{"compound": "TaRh2Ga", "space_group": "I4/mmm", "method": "PBEsol+DMFT", "calculated band gap [eV]": 0.00}
{"compound": "Na2CdZn3AlGaTe8", "space_group": "P1", "method": "hybrid DFT (HSE06)", "calculated band gap [eV]": 2.16}